Simulation summary

| Formula | System | Theory | Result |
|---|---|---|---|
| Hf0.5Zr0.5O2 with the monoclinic P21/c structure, Ca acceptors on 3.12% of the cation sublattice, O-site vacancies (1.56%) providing charge compensation | epitaxial constraint: polar phase (001), biaxial strain +3%, orientation of lowest energy for this phase, 1 SQS, Zr16Hf15CaO63 | r2SCAN+rVV10 | beta angle of the monoclinic unit cell 99.6 degrees; volume per cation site 35.38 Å³; (σxx + σyy)/2 with z along the plane normal, tensile positive 3.6 GPa |
| HfO2 with the monoclinic P21/c structure, Be acceptors on 3.12% of the cation sublattice, O-site vacancies (1.56%) providing charge compensation | epitaxial constraint: polar phase (001), biaxial strain 0%, orientation of lowest energy for this phase, 1 SQS, Hf31BeO63 | r2SCAN+rVV10 | beta angle of the monoclinic unit cell 98.7 degrees; volume per cation site 34.11 Å³; (σxx + σyy)/2 with z along the plane normal, tensile positive 0.5 GPa |
| m-Hf0.5Zr0.5O2 (space group P21/c) with substitutional V at 6.25% of cation sites and N at 3.12% of anion sites | zero stress, one Hf15Zr15V2O62N2 special quasirandom structure (SQS) | r2SCAN+rVV10 | beta angle of the monoclinic unit cell 99.3 degrees; volume per cation site 34.43 Å³ |
| Hf0.5Zr0.5O2 with the monoclinic P21/c structure and dual cation substitution by Al (9.38%) and P (9.38%) | zero stress, one Hf13Zr13Al3P3O64 special quasirandom structure (SQS) | r2SCAN+rVV10 | beta angle of the monoclinic unit cell 98.6 degrees; volume per cation site 34.22 Å³ |
| ZrO2 with the monoclinic P21/c structure, Bi acceptors on 18.8% of the cation sublattice, O-site vacancies (4.69%) providing charge compensation | zero stress, one Zr26Bi6O61 special quasirandom structure (SQS) | r2SCAN+rVV10 | beta angle of the monoclinic unit cell 98.9 degrees; volume per cation site 36.46 Å³ |
| silicon-doped HfO2, monoclinic P21/c polymorph, 6.25% cation-site doping | epitaxial constraint: polar phase (001), biaxial strain -2%, orientation of lowest energy for this phase, 1 SQS, Hf30Si2O64 | r2SCAN+rVV10 | beta angle of the monoclinic unit cell 97.7 degrees; volume per cation site 33.22 Å³; (σxx + σyy)/2 with z along the plane normal, tensile positive -5.3 GPa |
| monoclinic HfO2 of space group P21/c doped with Y (6.25% of cation sites) and Ti (3.12% of cation sites), compensated by vacancies on 1.56% of O sites | zero stress, one Hf29Y2TiO63 special quasirandom structure (SQS) | r2SCAN+rVV10 | beta angle of the monoclinic unit cell 99.2 degrees; volume per cation site 34.53 Å³ |
| monoclinic ZrO2 of space group P21/c doped with La (6.25% of cation sites) and Ce (3.12% of cation sites), compensated by vacancies on 1.56% of O sites | zero stress, one Zr29La2CeO63 special quasirandom structure (SQS) | r2SCAN+rVV10 | beta angle of the monoclinic unit cell 98.0 degrees; volume per cation site 35.71 Å³ |
| monoclinic (P21/c) HfO2 with Sc on 9.38% of the cation sites and P on 9.38% of the cation sites | stress-free, one quasi-random Hf26Sc3P3O64 cell | r2SCAN+rVV10 | beta angle of the monoclinic unit cell 99.7 degrees; volume per cation site 34.09 Å³ |
| HfO2 with the monoclinic P21/c structure and dual cation substitution by Al (12.5%) and Ta (12.5%) | zero stress, one Hf24Al4Ta4O64 special quasirandom structure (SQS) | r2SCAN+rVV10 | beta angle of the monoclinic unit cell 98.4 degrees; volume per cation site 33.26 Å³ |
| monoclinic (P21/c) HfO2 | clamped to the polar phase's (001) plane at -2% biaxial strain, in its own lowest orientation | r2SCAN+rVV10 | beta angle of the monoclinic unit cell 98.1 degrees; volume per cation site 33.27 Å³; (σxx + σyy)/2 with z along the plane normal, tensile positive -10.1 GPa |
| monoclinic (P21/c) ZrO2 with B on 12.5% of the cation sites and compensating vacancies on 3.12% of the O sites | stress-free, one quasi-random Zr28B4O62 cell | r2SCAN+rVV10 | beta angle of the monoclinic unit cell 98.6 degrees; volume per cation site 34.85 Å³ |
| defective monoclinic Hf0.75Zr0.25O2 (P21/c) containing non-charge-compensated O vacancies, 3.12% of O sites | zero stress, one Hf24Zr8O62 special quasirandom structure (SQS) | r2SCAN+rVV10 | beta angle of the monoclinic unit cell 99.0 degrees; volume per cation site 34.28 Å³ |
| monoclinic (P21/c) ZrO2 with Ce on 6.25% of the cation sites | stress-free, one quasi-random Zr30Ce2O64 cell | r2SCAN+rVV10 | beta angle of the monoclinic unit cell 99.0 degrees; volume per cation site 35.52 Å³ |
| monoclinic (P21/c) Hf0.5Zr0.5O2 with Y on 6.25% of the cation sites, Sc on 6.25% of the cation sites and compensating vacancies on 3.12% of the O sites | stress-free, one quasi-random Hf14Zr14Y2Sc2O62 cell | r2SCAN+rVV10 | beta angle of the monoclinic unit cell 99.5 degrees; volume per cation site 35.14 Å³ |
| monoclinic Hf0.5Zr0.5O2 of space group P21/c doped with Gd (12.5% of cation sites) and Si (6.25% of cation sites), compensated by vacancies on 3.12% of O sites | zero stress, one Hf13Zr13Gd4Si2O62 special quasirandom structure (SQS) | r2SCAN+rVV10 | beta angle of the monoclinic unit cell 100.2 degrees; volume per cation site 35.38 Å³ |
| O-deficient La-doped monoclinic HfO2 (P21/c), 6.25% of cations replaced by La, 1.56% of O sites vacant to balance the dopant and 1.56% more vacant and uncompensated | zero stress, one Hf30La2O62 special quasirandom structure (SQS) | r2SCAN+rVV10 | beta angle of the monoclinic unit cell 98.5 degrees; volume per cation site 34.67 Å³ |
| m-ZrO2 (space group P21/c) with substitutional Gd at 12.5% of cation sites and F at 6.25% of anion sites | zero stress, one Zr28Gd4O60F4 special quasirandom structure (SQS) | r2SCAN+rVV10 | beta angle of the monoclinic unit cell 99.1 degrees; volume per cation site 36.12 Å³ |
| tin-doped Hf0.5Zr0.5O2, monoclinic P21/c polymorph, 6.25% cation-site doping | zero stress, one Hf15Zr15Sn2O64 special quasirandom structure (SQS) | r2SCAN+rVV10 | beta angle of the monoclinic unit cell 99.0 degrees; volume per cation site 34.65 Å³ |
| ZrO2 with the monoclinic P21/c structure, Al acceptors on 6.25% of the cation sublattice, O-site vacancies (1.56%) providing charge compensation | zero stress, one Zr30Al2O63 special quasirandom structure (SQS) | r2SCAN+rVV10 | beta angle of the monoclinic unit cell 99.3 degrees; volume per cation site 34.83 Å³ |
| monoclinic (P21/c) ZrO2 with Al on 6.25% of the cation sites, Ga on 6.25% of the cation sites and compensating vacancies on 3.12% of the O sites | stress-free, one quasi-random Zr28Al2Ga2O62 cell | r2SCAN+rVV10 | beta angle of the monoclinic unit cell 99.1 degrees; volume per cation site 34.47 Å³ |
| m-HfO2 (space group P21/c) with substitutional Gd at 6.25% of cation sites and F at 3.12% of anion sites | zero stress, one Hf30Gd2O62F2 special quasirandom structure (SQS) | r2SCAN+rVV10 | beta angle of the monoclinic unit cell 99.2 degrees; volume per cation site 34.80 Å³ |
| ZrO2 with the monoclinic P21/c structure, Al acceptors on 12.5% of the cation sublattice, O-site vacancies (3.12%) providing charge compensation | zero stress, one Zr28Al4O62 special quasirandom structure (SQS) | r2SCAN+rVV10 | beta angle of the monoclinic unit cell 98.9 degrees; volume per cation site 34.11 Å³ |
| monoclinic (P21/c) HfO2 with Sr on 3.12% of the cation sites and compensating vacancies on 1.56% of the O sites | clamped to the polar phase's (001) plane at -2% biaxial strain, in its own lowest orientation, one quasi-random Hf31SrO63 cell | r2SCAN+rVV10 | beta angle of the monoclinic unit cell 97.9 degrees; volume per cation site 33.46 Å³; (σxx + σyy)/2 with z along the plane normal, tensile positive -9.7 GPa |
| ZrO2 with the monoclinic P21/c structure, Dy acceptors on 18.8% of the cation sublattice, O-site vacancies (4.69%) providing charge compensation | zero stress, one Zr26Dy6O61 special quasirandom structure (SQS) | r2SCAN+rVV10 | beta angle of the monoclinic unit cell 98.4 degrees; volume per cation site 36.05 Å³ |
| HfO2 with the monoclinic P21/c structure, Sc acceptors on 6.25% of the cation sublattice, O-site vacancies (1.56%) providing charge compensation | epitaxial constraint: polar phase (001), biaxial strain -1%, orientation of lowest energy for this phase, 1 SQS, Hf30Sc2O63 | r2SCAN+rVV10 | beta angle of the monoclinic unit cell 98.4 degrees; volume per cation site 33.63 Å³; (σxx + σyy)/2 with z along the plane normal, tensile positive -5.3 GPa |
| monoclinic (P21/c) Hf0.5Zr0.5O2 with Ti on 6.25% of the cation sites | stress-free, one quasi-random Hf15Zr15Ti2O64 cell | r2SCAN+rVV10 | beta angle of the monoclinic unit cell 99.2 degrees; volume per cation site 34.32 Å³ |
| Hf0.5Zr0.5O2 with the monoclinic P21/c structure, Sc acceptors on 6.25% of the cation sublattice, O-site vacancies (1.56%) providing charge compensation | zero stress, one Hf15Zr15Sc2O63 special quasirandom structure (SQS) | r2SCAN+rVV10 | beta angle of the monoclinic unit cell 99.3 degrees; volume per cation site 34.65 Å³ |
| monoclinic (P21/c) ZrO2 with Gd on 6.25% of the cation sites and compensating vacancies on 1.56% of the O sites | stress-free, one quasi-random Zr30Gd2O63 cell | r2SCAN+rVV10 | beta angle of the monoclinic unit cell 99.1 degrees; volume per cation site 35.63 Å³ |
| monoclinic (P21/c) Hf0.75Zr0.25O2 with uncompensated vacancies on 6.25% of the O sites | stress-free, one quasi-random Hf24Zr8O60 cell | r2SCAN+rVV10 | beta angle of the monoclinic unit cell 98.8 degrees; volume per cation site 34.10 Å³ |
| germanium-doped ZrO2, monoclinic P21/c polymorph, 6.25% cation-site doping | epitaxial constraint: polar phase (001), biaxial strain 0%, orientation of lowest energy for this phase, 1 SQS, Zr30Ge2O64 | r2SCAN+rVV10 | beta angle of the monoclinic unit cell 98.2 degrees; volume per cation site 34.81 Å³; (σxx + σyy)/2 with z along the plane normal, tensile positive 2.0 GPa |
| monoclinic (P21/c) ZrO2 with Y on 6.25% of the cation sites and Ta on 6.25% of the cation sites | stress-free, one quasi-random Zr28Y2Ta2O64 cell | r2SCAN+rVV10 | beta angle of the monoclinic unit cell 99.0 degrees; volume per cation site 35.11 Å³ |